formula	space group	method	size of the longitudinal piezoelectric coefficient d along c [pC/N]
Bi24V2O41	P222	PBEsol, for one domain at 0 K	0.0
Sr2CoGe2O7	P-421m	r²SCAN+U, for one domain at 0 K	0.0
Pb3CrO6	Cmc21	PBEsol, for one domain at 0 K	2.8
Li2ZnSiO4	Pmn21	r²SCAN+U, for one domain at 0 K	6.6
Ba2AlV2F11	P32	r²SCAN+U, for one domain at 0 K	20.5
MgCd2Se2S	Cmc21	r²SCAN, for one domain at 0 K	7.9
AgCu2PS4	Pmn21	r²SCAN, for one domain at 0 K	3.3
β-Li3PO4	Pmn21	r²SCAN, for one domain at 0 K	6.1
zinc-blende MgO	-	r²SCAN, for one domain at 0 K	0.0
Na2CoGeO4	Pmn21	r²SCAN+U, for one domain at 0 K	16.3
Zn3Mn9O16	P-4m2	r²SCAN, for one domain at 0 K	0.0
kesterite Ag2ZnGeS4	I-4	r²SCAN, for one domain at 0 K	0.0